First-principles data

When rhombohedral GeBiSbTe4 (space group R3m) (under biaxial strain of -2% in the (0001) plane) is calculated with DFT (LDA) (remark: doubtful), the near-Fermi-level density of states (DOS, window half-width ≈ 0.2 eV) is 0.272 states/eV per atom.
When rhombohedral CuAuTe2 (space group R-3m) (in the CuSbTe2 lattice) is calculated with DFT-PBEsol, the near-Fermi-level density of states (DOS, window half-width ≈ 0.2 eV) is 0.567 states/eV per atom and the Fermi velocity averaged over the Fermi surface is 7.632 10⁵ m/s.
When rock-salt tantalum monocarbide (space group Fm-3m) is calculated with DFT-r2SCAN, the near-Fermi-level density of states (DOS, window half-width ≈ 0.2 eV) is 0.313 states/eV per atom and the Fermi velocity averaged over the Fermi surface is 9.571 10⁵ m/s.
We ran DFT-PBEsol on orthorhombic HfPtSi2 (space group Pmma) and found that its near-Fermi-level density of states (DOS, window half-width ≈ 0.2 eV) is 0.483 states/eV per atom.
When NiAs-type titanium monoarsenide (space group P6_3/mmc) is calculated with WC, the near-Fermi-level density of states (DOS, window half-width ≈ 0.2 eV) is 0.828 states/eV per atom and the Fermi velocity averaged over the Fermi surface is 2.699 10⁵ m/s.
We ran DFT (LDA) on 1T-titanium(IV) telluride and found that its near-Fermi-level density of states (DOS, window half-width ≈ 0.2 eV) is 0.466 states/eV per atom and its Fermi velocity averaged over the Fermi surface is 4.662 10⁵ m/s.
We ran rev-vdW-DF2 on trigonal Co3Ni2Cu (space group P-3m1) and found that its near-Fermi-level density of states (DOS, window half-width ≈ 0.2 eV) is 1.092 states/eV per atom, its degree of spin polarisation around EF is -69.00 % and its highest spin moment of any atom is 1.640 μB.
When hexagonal BiNbSe4 (space group P-6m2) is calculated with DFT (LDA), the near-Fermi-level density of states (DOS, window half-width ≈ 0.2 eV) is 0.880 states/eV per atom.
We ran PBE+rVV10L on monoclinic AgCuO2 (space group C2/m) and found that its near-Fermi-level density of states (DOS, window half-width ≈ 0.2 eV) is 0.347 states/eV per atom and its Fermi velocity averaged over the Fermi surface is 2.119 10⁵ m/s.
When cubic Ni7Pt (space group Fm-3m) is calculated with DFT-PBEsol, the near-Fermi-level density of states (DOS, window half-width ≈ 0.2 eV) is 1.601 states/eV per atom, the degree of spin polarisation around EF is -75.03 % and the highest spin moment of any atom is 0.753 μB.
We ran DFT-PBE on a 2D sheet of SnCuO2 (remark: doubtful) and found that its near-Fermi-level density of states (DOS, window half-width ≈ 0.2 eV) is 0.254 states/eV per atom.
We ran DFT-PBEsol on Co2HfSi2 (space group I4/mmm) (+2.4% uniaxial strain along [001], other dimensions held) and found that its near-Fermi-level density of states (DOS, window half-width ≈ 0.2 eV) is 0.485 states/eV per atom, its energy difference ΔE with respect to the unstrained lattice is 7.822 meV atom⁻¹ and its uniaxial tensile stress (negative in compression) is 8.106 GPa.
When tetragonal NiIn2 (space group I4/mcm) is calculated with DFT-r2SCAN (remark: doubtful), the near-Fermi-level density of states (DOS, window half-width ≈ 0.2 eV) is 0.437 states/eV per atom.
We ran DFT-PBE on monoclinic Pd2Ni2SiGe3 (space group Pm) and found that its near-Fermi-level density of states (DOS, window half-width ≈ 0.2 eV) is 0.325 states/eV per atom.
When tetragonal Ba2TiNbO6 (space group P4/mmm) (under biaxial strain of +2% in the (001) plane) is calculated with DFT-PBE, the near-Fermi-level density of states (DOS, window half-width ≈ 0.2 eV) is 0.229 states/eV per atom, the energy difference ΔE with respect to the unstrained lattice is 10.42 meV atom⁻¹ and the mean in-plane normal stress in the tension-positive convention is 6.094 GPa.
When rhombohedral SnZrTe3 (space group R3m) is calculated with DFT-PBE, the near-Fermi-level density of states (DOS, window half-width ≈ 0.2 eV) is 0.239 states/eV per atom.
When NiAs-type molybdenum mononitride is calculated with DFT-r2SCAN, the near-Fermi-level density of states (DOS, window half-width ≈ 0.2 eV) is 0.446 states/eV per atom and the Fermi velocity averaged over the Fermi surface is 7.271 10⁵ m/s.
When trigonal MoReS3Se (space group P3m1) is calculated with DFT (LDA), the near-Fermi-level density of states (DOS, window half-width ≈ 0.2 eV) is 0.605 states/eV per atom and the highest spin moment of any atom is 0.001 μB.
When rhombohedral AuSbTe2 (space group R3m) is calculated with DFT-PBE, the near-Fermi-level density of states (DOS, window half-width ≈ 0.2 eV) is 0.612 states/eV per atom.
When Ti2NI (space group P-6m2) is calculated with MS2, the near-Fermi-level density of states (DOS, window half-width ≈ 0.2 eV) is 0.743 states/eV per atom and the Fermi velocity averaged over the Fermi surface is 2.403 10⁵ m/s.
When orthorhombic PtPdSi2 (space group Pmn2_1) (+1.5% uniaxial strain parallel to [010]) is calculated with DFT-r2SCAN, the near-Fermi-level density of states (DOS, window half-width ≈ 0.2 eV) is 0.229 states/eV per atom, the energy difference ΔE with respect to the unstrained lattice is 1.923 meV atom⁻¹ and the uniaxial tensile stress (negative in compression) is 2.659 GPa.
We ran DFT-PBEsol on rhombohedral Co2Pd2Mn (space group R3m) (under biaxial strain of -2.4% in the (0001) plane) (remark: doubtful) and found that its near-Fermi-level density of states (DOS, window half-width ≈ 0.2 eV) is 1.354 states/eV per atom, its highest spin moment of any atom is 2.807 μB and its energy difference ΔE with respect to the unstrained lattice is 14.63 meV atom⁻¹.
When tetragonal Zn3Sn2Se2Te3 (space group I4mm) (under 2 GPa) is calculated with DFT (LDA), the near-Fermi-level density of states (DOS, window half-width ≈ 0.2 eV) is 0.264 states/eV per atom.
When tetragonal Ti2AgN2 (space group P4mm) (under 10 GPa) is calculated with DFT-PBEsol, the near-Fermi-level density of states (DOS, window half-width ≈ 0.2 eV) is 0.459 states/eV per atom.